DFT results

HSE06 ΔSCF on r2SCAN geometries run on a-InGaZnO4 (low density, 5.53 g/cc), Ga atom (with a share of the trapped electrons; neighbours O at 1.86, 1.87 and 1.88 Å; nearest metal Ga at 2.40 Å; 2.53 Å from the defect) at an O vacancy holding one H (charge -1; as H on metal; the missing O was bonded to 1 In and 2 Ga; nearest metals Ga at 1.6 Å, In at 2.1 Å, Ga at 2.5 Å, Zn at 3.4 Å and In at 3.5 Å) (remark: not checked against measurements; a learned potential made the glass; metals trap two of the electrons, and in HSE06 such forms are almost never as stable as charge +1; includes a lasting rearrangement of the glass; without the cell's charged background, about 0.2 eV higher per unit of positive charge) finished: core-level Ga 2p binding-energy shift (relative to its element's mean in the defect-free film) = -0.73 eV
r2SCAN run on Be/O co-substituted zinc-blende GaN with cation-site Be and anion-site O fractions of 8.33% and 8.33% respectively, cell and ions relaxed to zero stress, single Ga44Be4N44O4 SQS cell (remark: not checked against measurements) finished: energy relative to the wurtzite phase = 7.9 meV per formula unit
RPBE on r2SCAN geometries run on Ga substituting for W in amorphous WN, unweighted average over sites (remark: not checked against measurements; a learned potential made the glass; only 1 site gave a value; sites were chosen for an easy hop of the host's atom) finished: barrier to hop into a neighbouring W vacancy = 0.24 eV
HSE06-D3(BJ)//r2SCAN+rVV10 run on Si(111) with one H bonded to every outermost Si atom, etch step (*Si)SiHF2 + HF(g) + H2O(g) → *SiH + H2O(g) + SiHF3(g) (HF breaking the last Si-Si back bond, with H2O as the proton's relay), 1.15 nm² supercell (remark: not checked against measurements) finished: co-adsorption energy of both molecules before reaction (negative if bound) = -0.77 eV, reaction energy (from the separated reactants to the separated products) = -1.17 eV, reaction energy (from the separated reactants to the adsorbed products, before desorption) = -1.57 eV, desorption energy of both gaseous products = 0.40 eV
RPBE on rescaled rev-vdW-DF2 geometries run on Ge in place of one Zr atom 1.1 Å below the Si-terminated ZrSi2(021) surface, axes c < a < b, Ge relaxes off the site (remark: the same calculation in rev-vdW-DF2 missed its lab check on pure metals; metastable, as a structure with a displaced host atom lies lower) finished: substitution energy (Ge taken from solid Ge, Zr returned to solid Zr) = 3.32 eV
r2SCAN on r2SCAN+rVV10 geometries run on am-Al2O3 with a surface OH concentration of 7.2 per nm², Br atom (no bond to the surface; accepting 3 H bonds from O) of reacted HBr (split into Br (with no bond to the surface) and H (on O)), at a coverage of 0.90/nm² (remark: one small patch, and a learned potential made the glass; the surface is metastable, as it has a lower form; other products may be lower) finished: Bader charge of Br (ground state) = -0.72 e, Bader charge of Br (with the core hole, counting its charge) = 0.07 e, adsorbate's gain of Bader electrons with the core hole (which overstates the charge transfer) = 0.21
r2SCAN-D4//ωB97X-D3(BJ) run on the gas-phase dissociation ClNO2 → ClNO + O (remark: not checked against measurements) finished: bond dissociation energy at 0 K = 3.29 eV
rev-vdW-DF2 run on H2 on Ru(0001) precovered with 1.3 ethylbenzene molecules per nm², 1.59 nm² cell, PhEt: ethylbenzene (remark: this method missed its lab check on clean surfaces; it may split as it lands; the clean surface's cell may differ in width) finished: change in adsorption energy from the clean surface (positive if weaker) = 0.03 eV
r2SCAN ΔSCF run on amorphous In-Ga-Zn oxide (In:Ga:Zn = 2:1:3), Ga atom (with a share of the trapped electrons; neighbours O at 1.85, 1.93 and 1.98 Å; nearest metal Ga at 2.41 Å; 4.66 Å from the defect) at interstitial H (charge -1; as a hydroxyl; nearest metals Ga at 2.4 Å, Zn at 2.5 Å, Zn at 2.5 Å, In at 2.5 Å and Zn at 2.6 Å) (remark: not checked against measurements; a learned potential made the glass; it may ionize in a larger cell; metals trap two of the electrons, and in HSE06 such forms are almost never as stable as charge +1; includes a lasting rearrangement of the glass; without the cell's charged background, about 0.2 eV higher per unit of positive charge) finished: core-level Ga 2p binding-energy shift (relative to its element's mean in the defect-free film) = -0.71 eV
HSE06-D3(BJ)//r2SCAN+rVV10 run on F-terminated Si0.5Ge0.5(100)-(2×1) surface with one F per dimer atom, etch step (*Si)SiF3 + *Ge-F → *Si + *Ge + SiF4(g) (SiF4 leaving, with a neighbour's F; once the site has reacted with 2 F2), Si site with initial bonds d(Si–F) = 1.56, 1.59 and 1.60 Å, d(Si–Si) = 2.34 Å, A_cell = 1.22 nm² (remark: r2SCAN+rVV10 missed its lab check on desorption; one random arrangement of the alloy) finished: reaction energy (to the separated products) = 0.08 eV, desorption energy of the gaseous product = 0.36 eV
HSEsol run on wurtzite GaN, Re_Ga, ground-state structure at each charge state q (remark: not checked against measurements) finished: relaxation volume (charge 0) = 3.9 Å³, slope of the formation energy with tensile biaxial strain in the (001) plane (charge 0) = -125 meV/%, slope of the formation energy with tensile strain under uniaxial stress along [100] (charge 0) = -42 meV/%
r2SCAN+rVV10 on rescaled r2SCAN geometries run on CoAl (Pm-3m), C trapped at a vacancy of Al, C next to 4 Co and 1 Al (remark: not checked against measurements; run without spin, though r2SCAN would give the crystal moments) finished: binding energy of interstitial C to the vacancy (positive if they attract, without zero-point energy) = 2.38 eV, binding energy of interstitial C to the vacancy (positive if they attract, with zero-point energy from r2SCAN) = 2.41 eV